Task: estimate the PBEsol on HSE06 geometries result for the (Si_{B} + V_{N}) complex in zinc blende BN (charge +1, spin 1/2, about Cs symmetry, nucleus: N with 4 B at 1.52 to 1.56 Å, 1.52 Å from the atom with the most spin, mean of 2 alike).
Answer: isotropic ¹⁴N hfcc 8.53 MHz, axial part b of the ¹⁴N hyperfine interaction (A∥ = a_iso + 2b) 2.22 MHz, ¹⁴N quadrupole coupling constant e²qQ/h 0.17 MHz and atomic spin population (Voronoi partitioning) 0.038 electrons

Task: estimate the r²SCAN on HSE06 geometries result for Li on Mg's site next to N on O's site in MgO in Fm-3m (charge +1, spin 1/2, about C1 symmetry, nucleus: N with 1 O at 1.44 Å, 1 Li at 1.90 Å and 3 Mg at 2.01 to 2.32 Å, part of the defect and with the most spin) (remark: this charge is never the stable one; in a test radical the isotropic part was over 25% off the all-electron value).
Answer: isotropic ¹⁴N hfcc 47.8 MHz and axial part b of the ¹⁴N hyperfine interaction (A∥ = a_iso + 2b) 37.6 MHz